Calculated properties

With r²SCAN+D3(BJ), we obtain for OsHBr6 in C2/m (at 4 GPa) a lattice parameter a of 6.124 Å, a b-axis length of 10.49 Å, a lattice constant c of 6.105 Å, a density ρ of 6.116 g/cm3, a ⟨d_NN⟩ of 2.143 Å and a shortest Os nearest-neighbour distance of 2.419 Å. With PBEsol, we obtain for Y3PtZn2 in P4/mmm a formation enthalpy of -0.65 eV per atom. With r2SCAN, we obtain for KCaI2Br in P1 (remark: without LO-TO splitting) a highest optical phonon frequency at Γ of 200 cm⁻¹. With PBEsol, we obtain for Sr2SiO4 in I4/mmm (remark: without LO-TO splitting) a highest optical phonon frequency at Γ of 619 cm⁻¹. With PBEsol+SOC, we obtain for Co2GaGe in Fm-3m a mean density of states in a window of roughly ±0.2 eV centred on E_F of 0.408 states/eV per atom, a maximum atom-resolved spin moment of 0.633 Bohr magnetons and a maximum on-site orbital magnetic moment (absolute value) of 0.027 Bohr magnetons. Calculations on Co2Ag3 in R-3m with PBEsol+DMFT yield a computed band-gap energy of 0.00 eV. With PBEsol, we obtain for CsMgAs in P4/nmm an elastic tensor component C13 of 12.26 GPa, an elastic tensor component C33 of 24.63 GPa, an elastic tensor component C44 of 12.60 GPa, a VRH Poisson's ratio of 0.194, a polycrystalline longitudinal elastic wave velocity v_l of 3.193 km s⁻¹ and a transverse wave speed c_T in a polycrystalline solid of 1.968 km s⁻¹. Calculations on In3BP4 in Amm2 with PET-MAD-S 1.6 (machine-learned potential) yield a min. optical phonon freq. at Γ (imag. as negative) of 53.05 cm⁻¹. With PET-OMAD-S (machine-learned potential), we obtain for TaWN in P4/nmm a formation enthalpy of -0.86 eV per atom. Calculations on ScHOSe in P21/m with HSE06 yield a computed band-gap energy of 2.31 eV. Calculations on AlGeO3 in P-31m (under 10 GPa pressure) with PBEsol yield a min. optical phonon freq. at Γ (imag. as negative) of 187.7 cm⁻¹, an orientation-averaged phonon thermal conductivity at room temperature of 51.13 W/mK, a phonon thermal conductivity κ_ph in the plane normal to c at room temperature of 60.14 W/mK, a c-axis lattice thermal conductivity at room temperature of 33.11 W/mK and an average lattice thermal conductivity of the isotopically pure crystal at room temperature of 53.23 W/mK. Calculations on AsFCl2 in Cm with rVV10 yield a cell volume per atom of 24.8 Å3/atom.